Compound & Symmetry & Theory & Heat of formation [eV atom⁻¹] \\
\hline
hexagonal Ir1 Sc3 Te2 Y3 & P-62m & r²SCAN & -1.00 \\